{"formula": "hexagonal YGaO3", "sg": "P63cm", "xc": "HSE06, on the structure from r2SCAN, of the electrons alone, at long wavelengths", "HSE06-calculated refractive-index anisotropy Δn": 0.004, "index of refraction calculated with HSE06": 1.924}
{"formula": "Y2MgGa2", "sg": "P4/mbm", "xc": "r²SCAN", "r2SCAN resistivity of a square wire of width 8 nm at 300 K, including any spin-orbit correction [micro-ohm cm]": 44.2, "electron Drude lifetime τD at T = 300 K from r2SCAN, with spin–orbit correction if any [fs]": 10.1, "r2SCAN Ziman electron-phonon resistivity at 77 K, SOC-corrected where applicable [micro-ohm cm]": 7.82, "plasma energy ħω_p (r2SCAN) [eV]": 3.23, "(1/ρ)(dρ/dT) of the phonon-limited resistivity at 300 K in r2SCAN with any SOC correction [% per K]": 0.356, "resistivity anisotropy ρ_max/ρ_min (r2SCAN, with any spin-orbit correction)": 1.64}
{"formula": "Y2Ti2O5S2", "sg": "I4/mmm", "xc": "r²SCAN", "κL along the highest-κ direction at 300 K (r2SCAN, BTE) [W m-1 K-1]": 9.01}
{"formula": "Sc6SbO12", "sg": "R-3", "xc": "r2SCAN, with independent particles", "film extinction coefficient at 193 nm": 0.80, "film refractive index at 193 nm": 2.82}
{"formula": "defect chalcopyrite HgGa2Te4", "sg": "I-4", "xc": "r2SCANh", "calculated Eg [eV]": 1.58}
{"formula": "LiSmTe2", "sg": "R-3m", "xc": "HSE06", "remark": "4f levels left out", "calculated Eg [eV]": 1.47}
{"formula": "MgAg3In3", "sg": "R3m", "xc": "r²SCAN", "formation enthalpy [eV/atom]": -0.07}
{"formula": "orthorhombic SiAs2", "sg": "Pbam", "case": "temperature: 300, mass of: Si, mass: 72.6", "xc": "Boltzmann equation in r2SCAN+rVV10, with Si's mass set to 72.6", "coherence fraction κC/(κP + κC) at 300 K from r2SCAN BTE calculations with one element's mass modified [%]": 0.43, "Γ_4ph/Γ_total of heat-carrying phonons at 300 K (r2SCAN, BTE, mass of one element changed) [%]": 8.0, "Λ50 at 300 K (phonon BTE, r2SCAN, mass of one element changed) [nm]": 83.3, "lattice thermal conductivity along the a axis at 300 K from the Boltzmann transport equation in r2SCAN with the atomic mass of one element changed [W m-1 K-1]": 5.33, "phonon thermal conductivity along the b axis at T = 300 K from r²SCAN Boltzmann transport calculations with the mass of one atomic species modified [W m-1 K-1]": 1.65, "κL along c at 300 K (r2SCAN BTE, mass of one atomic species changed) [W m-1 K-1]": 37.14}
{"formula": "BiZn2VO6", "sg": "P-1", "xc": "perturbation theory (r2SCAN)", "electronic relative permittivity εel provided to AMSET": 4.6}
{"formula": "Ti2SnO6", "sg": "P-31m", "xc": "HSE06, on the structure from r2SCAN, of the electrons alone, at long wavelengths", "HSE06-calculated refractive-index anisotropy Δn": 0.227, "index of refraction calculated with HSE06": 2.263}
{"formula": "orthorhombic LaInO3", "sg": "Pnma", "case": "non-spin-polarized", "xc": "r²SCAN", "calculated minimum direct energy gap [eV]": 3.50}
{"formula": "GeO", "sg": "P212121", "xc": "Boltzmann equation in the hybrid HSE06", "relative coherence contribution to the lattice thermal conductivity at 300 K (BTE, HSE06) [%]": 8.86, "anisotropy factor κ_lat(max)/κ_lat(min) at T = 300 K from the BTE with the HSE06 hybrid functional": 1.06, "lattice thermal conductivity along the least conductive direction at 300 K (BTE, HSE06) [W m-1 K-1]": 2.68, "mean relative phonon linewidth at 300 K (BTE, HSE06) [%]": 2.72, "orientationally averaged κph at T = 300 K from the BTE with HSE06 force constants [W m-1 K-1]": 2.75, "κl,avg (HSE06, T = 300 K, grain size 20 nm) [W m-1 K-1]": 1.56}
{"formula": "Sn2Te5", "sg": "R-3m", "case": "temperature: 300", "xc": "Boltzmann equation in r2SCAN+rVV10", "mean relative spectral width of the phonon modes at 300 K from Boltzmann transport theory at the r²SCAN level [%]": 4.98, "off-diagonal share of the lattice thermal conductivity at 300 K from r2SCAN Boltzmann transport [%]": 17.55}
{"formula": "Nb4WSe10", "sg": "R3m", "xc": "r2SCAN+rVV10", "remark": "the magnetic order is undecided", "net spin moment [Bohr magnetons per atom]": 0.23}
{"formula": "Sr3(BO3)2", "sg": "R-3c", "xc": "HSE06", "calculated minimum direct energy gap [eV]": 6.22, "mass density [g/cc]": 4.22, "energy relative to competing phases [meV/atom]": -72}
{"formula": "α-Bi2O2(SeO3)", "sg": "Aem2", "xc": "DD-r2SCANH with spin-orbit coupling", "calculated Eg [eV]": 4.41}